Calculated properties

amorphous Zn28.3Ga11.9In5.5O54.3 by r2SCAN+rVV10 (remark: a learned potential made the glass) -> density 5.651 g/cm³, Young's modulus 94.5 GPa, mean coordination of the cations 4.44, mean bond length 1.987 Å, formation energy -1.71 eV/atom
amorphous gallium-germanium-silicon-tellurium (30 at.% Ga, 7 at.% Ge, 13 at.% Si and 50 at.% Te) by r2SCAN with HSE06's shift (remark: a learned potential made the glass; this method failed a lab check: Tauc gap, between like materials) -> calculated Tauc gap 0.972 eV
amorphous silicon aluminum oxynitride (Si<sub>0.93</sub>Al<sub>0.07</sub>O<sub>0.824</sub>N<sub>0.761</sub>) by DFT-r2SCAN (remark: a learned potential made the glass) -> static dielectric constant 6.08
amorphous germanium-arsenic-tellurium-sulfur (36 at.% Ge, 21 at.% As, 25 at.% Te and 18 at.% S) by DFT-r2SCAN (remark: a learned potential made the glass) -> static dielectric constant 18.7